Computed values

At the MS2 level, the S2 Sn1 (110) surface in I-42d (film thickness 11.7 Å) shows a valence band maximum below the vacuum level of 6.7 eV. Experimentally, S2 Sn1 (P-3m1) has an ionisation energy of 6.44 eV (single crystal, 300 K, slight surface contamination, possible band bending, XPS).
According to PBE+D3, the (10-11) surface of CaMg2Sb2 in P-3m1 (17.7 Å film) has a valence band maximum below the vacuum level of 4.9 eV.
At the WC level, a (11-20)-cut slab of As1 Ga2 N1 (~7 Å thick, indexed on the ordered crystal's axes, outermost As replaced by Sb) shows a valence band maximum below the vacuum level of 4.6 eV.
At the PBE+D3(BJ) level, the (11-20) surface of Hg2SeTe in P3m1 (8.9 Å film) shows a valence band maximum below the vacuum level of 5.1 eV.
At the DFT-PBEsol level, the Al1 In5 N6 (10-10) surface in P31m (film thickness 5.2 Å) shows a valence band maximum below the vacuum level of 5.1 eV.
According to DFT-PBE, the Al1 N2 Sc1 (10-10) surface in R-3m (film thickness 5.3 Å) has a valence band maximum below the vacuum level of 4.5 eV.
At the optB86b-vdW level, the chalcopyrite ZnGeAs2 (110) surface in I-42d (film thickness 6.1 Å) shows a valence band maximum below the vacuum level of 5.1 eV.
At the DFT (LDA) level, a (110) film of HgTe (about 12 Å thick, with Se for the outermost Te) shows a valence band maximum below the vacuum level of 5.3 eV.